According to DFT-r2SCAN, 3R β-CuCNS in R3m (-1% uniaxial strain along [11-20]) has a minimum optical phonon frequency ω_min at the Γ point (imaginary modes negative) of 119.9 1/cm, a mean electronic dielectric constant ε∞ of 4.612 and a static refractive index n(0) averaged over directions of 2.148.
According to DFT-r2SCAN, Ag2 Cu1 Mo2 in #107 (+0.8% uniaxial strain along [001]) has a minimum optical phonon frequency ω_min at the Γ point (imaginary modes negative) of 75.93 1/cm.